With r2SCAN, we obtain for a tungsten–oxygen defect pair (W_In–O_i) in IGZO (InGaZnO4) in P2/m (ordered cation arrangement, at the In site with 6 O nearest neighbours, mean distance 2.19 Å, net magnetization 0 μB in charge state +1 and 1 μB in charge state 0, metastable structure in charge state +1) (remark: one charge would lose its carrier to a band; such values missed their lab check) a lattice relaxation energy in charge state +1, starting from the relaxed structure of charge state 0 of 0.88 eV, a Huang-Rhys parameter for charge state +1, from the relaxed geometry of charge state 0 of 22, an effective harmonic phonon energy of the q = +1 potential energy curve in the +1/0 configuration coordinate diagram of 34 meV, an effective harmonic phonon energy of the q = 0 potential energy curve in the +1/0 configuration coordinate diagram of 33 meV and a full width at half maximum of the emission band at 0 K for hole capture at charge 0 of 0.46 eV.
Calculations on a cadmium–hydrogen defect pair (Cd_In–H_i) in indium(III) phosphide (InP) (charge 0, atom: Cd with 1 H at 2.14 Å and 3 P at 2.48 Å, part of the defect) with PBEsol ΔSCF on r²SCAN geometries (remark: such values missed their lab check, which had only other elements; one k-point can split like atoms by about 0.3 eV) yield a Cd 3d core-level binding energy shift relative to substitutional Cd on the In site in charge state -1 of 0.79 eV.
Calculations on gaseous SnCp2 (name: bis(cyclopentadienyl)tin) with binary-encounter-Bethe (BEB) theory on G0W0 levels//ωB97X-D3(BJ) (remark: not checked against measurements) yield a total cross section for ionization by electron impact at 8 eV of 0.0206 Å², a total cross section for ionization by electron impact at 10 eV of 1.44 Å², a total cross section for ionization by electron impact at 12 eV of 3.50 Å², a total cross section for ionization by electron impact at 15 eV of 7.18 Å², a total cross section for ionization by electron impact at 20 eV of 13.6 Å² and a total cross section for ionization by electron impact at 30 eV of 22.5 Å².
With LAK on r²SCAN geometries, we obtain for an O atom (bonded to 1 Ga and 3 Zn; 2.73 Å from the defect) at interstitial H (charge -1; as H on metal; nearest metals Zn at 1.6 Å, Zn at 1.7 Å, Zn at 2.3 Å, Zn at 2.5 Å and Ga at 2.9 Å) in amorphous Ga-Zn-O with Ga:Zn = 1:2 (remark: such values missed their lab check; a learned potential made the glass; usually not the lowest form at this charge) a ¹⁷O quadrupole coupling C_Q (eQV_zz/h) of -2.71 MHz.
With PBEsol, we obtain for the fcc Cu Σ19(331)[1-10] STGB containing a solute Zr atom (areal solute density 1/1.11 nm⁻²) (remark: only its sign in r2SCAN was checked against measurements) a Rice-Wang strengthening energy per solute atom (positive = strengthening, negative = embrittling), solute left at its as-cleaved site of 0.59 eV.
With r²SCAN+rVV10 with HSE06 band edges, we obtain for substitutional gold on the molybdenum site (AuMo) in 3R-molybdenum disulphide in R3m (remark: a charge may not be stable) a lower end of the stable charge-state range of -2 e.
Calculations on an aluminum–tungsten defect pair (AlHf–WHf) in ordered Hf0.5Zr0.5O2 in Pc (polar orthorhombic phase, Hf and Zr in alternate (001) planes, charge -2, spin 3/2, about C1 symmetry, nucleus: O with 2 Zr at 2.01 to 2.14 Å and 1 W at 2.07 Å, 2.07 Å from the atom with the most spin) with PBEsol on HSE06 geometries (remark: the sign means little, as η is near 1) yield an e²qQ/h for ¹⁷O of -2.13 MHz.
Calculations on the decomposition of adsorbed SiH3Cl to adsorbed SiH3 and adsorbed Cl on silicon-terminated Mo3Si(110) with 8.9 preadsorbed silicon atoms per square nanometer (1.35 nm² surface supercell) with rev-vdW-DF2 (remark: this method missed its lab check on clean surfaces' barriers; it binds differently on the clean surface) yield a transition-state destabilization relative to the clean surface, both energies referenced to the gas (positive = less stable) of 1.44 eV.
Calculations on bond scission C2H2* → CHC* + H* on Ru/Si-terminated CsCl-structure RuSi(110) bearing 9.3 coadsorbed SiCl per nm² (0.97 nm² surface supercell) with optB88-vdW//rev-vdW-DF2 (remark: not checked against measurements; the surface itself rearranges; the layer rearranges into a lower form than its reference; an adsorbed state may be short-lived; the layer has a lower arrangement that the search missed; the products may have a lower form, or attract) yield an energy of reaction with all species adsorbed separately of 1.71 eV.
With ωB97M-V//r²SCAN+rVV10, we obtain for the reaction N-H* + Sb(NMe2)3 → N-Sb(NMe2)2* + HNMe2 (first ligand exchange) on beta-Si3N4 (0001) surface, 6.0 NH2/nm² + 6.0 NH/nm² (surface cell area 1.50 nm²) (remark: r2SCAN+rVV10 missed its lab check on barriers; includes a rearrangement after desorption) a maximum uphill energy along the full pathway through desorption, from any state to any later one of 1.07 eV.
With PBEsol on r²SCAN geometries, we obtain for an extra Ge atom in phosphosilicate glass with one P to eight Si (charge +1, Fermi level at mid-gap, mean over cells' lowest sites) (remark: not checked against measurements; the glass is a bond-switching model; the glass settled further in some cells) a solution energy with bulk germanium as the reference state of 2.53 eV and an insertion energy relative to an isolated Ge atom of -1.62 eV.
With PBEsol on r²SCAN+rVV10 geometries, we obtain for an MFM capacitor of tetragonal (P4mm) PbZr0.5Ti0.5O3 (001) with its TiC(001) top and bottom electrodes shorted (16 cation planes thick, ending in (Zr,Ti)O2 below and PbO above, ordered alloy, rock-salt TiC strained to fit the film, abrupt single-domain model) (remark: not checked against measurements; the electrode is strained by up to 7.7%; carriers spilled into the film in r2SCAN+rVV10, so barriers and fields reflect a pinned band edge, not the interface) an interface-averaged electron Schottky barrier in the up-polarized state minus that in the down-polarized state of -0.31 eV.